* quartz (silica) in P3221, trigonal, boron substitutional on silicon complexed with interstitial lithium, charge +1, spin 1/2, about C1 symmetry, nucleus: O with 2 Si at 1.60 to 1.62 Å, 2.61 Å from the atom with the most spin: DD-PBE0 on HSE06 geometries isotropic ¹⁷O hyperfine coupling a -3.85 MHz, axial ¹⁷O hyperfine coupling b (A∥ = a + 2b) -2.66 MHz, quadrupole coupling eQVzz/h of ¹⁷O -5.39 MHz, net spin on the atom (in its Voronoi cell) 0.011 electrons
* Cl on O's site in amorphous Ga-Zn oxide (Ga:Zn = 1:1), at an O site originally bonded to Ga at 1.79 Å, Zn at 1.90 Å, Zn at 1.95 Å: r2SCAN (remark: a learned potential made the glass; not checked against measurements; one site in one model) Fermi level, counted upwards from the conduction band minimum, at which the ion takes two electrons and parts into a neutral O vacancy and a distant ion (charge +1) -0.10 eV
* amorphous gallium zinc oxide with an atomic Ga:Zn ratio of 2:1, Ga atom (bonded to 4 O; 3.98 Å from the defect) at interstitial H (charge -1; as a hydroxyl; nearest metals Ga at 2.4 Å, Zn at 2.5 Å, Zn at 2.7 Å, Ga at 3.2 Å and Ga at 3.2 Å): LAK on r2SCAN geometries (remark: such values missed their lab check; a learned potential made the glass; metals trap two of the electrons) quadrupole coupling C_Q of ⁷¹Ga -8.0 MHz
* monoclinic hafnium oxide, sulfur substitutional on oxygen complexed with interstitial copper, energetically preferred configuration in each charge state: HSE06 (remark: not checked against measurements) lowest principal value of the elastic dipole (positive if it expands the crystal) (charge +1, Fermi level at the valence band top) 5.8 eV, middle principal value of the elastic dipole (positive if it expands the crystal) (charge +1, Fermi level at the valence band top) 11.1 eV, highest principal value of the elastic dipole (positive if it expands the crystal) (charge +1, Fermi level at the valence band top) 29.3 eV
* Mo in Im-3m, ordered alloy with Pt on 1 of 16 Mo sites, neutral Mo15Pt cell of symmetry Pm-3m: r2SCAN (remark: good to about 1 Å³) volume change per Pt atom (from the pure host) -0.1 Å³
* aqueous oxidation of the Ge-Ge bond of GeH-Ge at a corner of a ten-atom cage cut from germanium and capped with H, as on a (111) face (a cluster model of germanium) by HO2⁻, concerted oxidation pathway, an alternative to the lowest one located, 3 additional explicit waters, etchant concentration 1 mol/L: PBE0-D3(BJ)/SMD//B3LYP-D4 (remark: this method missed its lab check; ωB97M-V's barriers for Ge and SiGe are far above those from measured etch rates) Gibbs energy barrier at 25 °C (largest rise from the reactants or any minimum reached first) 112.1 kJ/mol
* V_O with added N near the a-HfO2/a-InGa3Zn2O8 interface, at a depth of 2.5 Å in amorphous InGa3Zn2O8 from interface 1: HSE06 (remark: one site in one model; its depth differs with its charge) net spin moment (charge state +5) 0.00 μB, length of the N atom's shortest bond, to O (charge state +5) 1.213 Å, intrinsic atomic orbital (IAO) charge of the N atom (charge state +5) 0.38 e
* polar Pca2_1 Hf0.5Zr0.5O2(001) slab between the (110) faces of two molybdenum electrodes shorted together, 8 cation planes thick, ordered alloy, bcc Mo strained to fit the film, abrupt single-domain model, polarization counted from cubic fluorite, polarized from bottom to top, with one added O atom in the top electrode, one per 79 Å², neutral cell, planes counted from the interface that the polarization points away from: r2SCAN+rVV10 (remark: not checked against measurements) defect-induced band shift relative to the Fermi level in cation plane 7 -0.03 eV, defect-induced band shift relative to the Fermi level in cation plane 8 -0.07 eV
* Zn2SnO4 (P4122) doped to 1.5×10²¹ cm⁻³ with Hf on the Sn sublattice (12.5% of sites), neutral dopants on a regular lattice, r2SCAN cell of the dopant-free crystal, SOC off: r2SCAN (remark: not checked against measurements) number of free carriers per dopant in the host's bands 0.00
* formation of Al(CH3)2* and CH3* from Al(CH3)3* on the Al/Sc-terminated (111) facet of Al3Sc already carrying 10.3 Sc adatoms per nm², A = 1.16 nm²: optB88-vdW//rev-vdW-DF2 (remark: the same calculation in rev-vdW-DF2 missed its lab check on clean surfaces' barriers; the barrier may be too high, as the path starts above the reactants' lowest state) reverse activation barrier from the separately adsorbed products 0.67 eV
* [Ba(C2H3O2)(OH)(H2O)5] dissolved in water, dodecahedral, singlet, ligand bound by 2 carboxyl O; ligand, in any protonation state: acetate: ωB97M-V/SMD//B3LYP-D4 with 12 explicit outer waters total intrinsic atomic orbital charge on the outer waters -0.04 e
* SiC in P63mc, Mo on Si's site at the threading edge (a-type) dislocation, 4H polytype, Burgers vector 1/3⟨11-20⟩, line along [0001], glide plane (1-100), lowest core structure found, one defect per 10.1 Å of line: r2SCAN (remark: not checked against measurements) transition level above the bulk valence band (0/-1, at the core) 1.22 eV, transition level above the bulk valence band (+2/+1, in the bulk) 0.33 eV, transition level above the bulk valence band (+1/0, in the bulk) 0.87 eV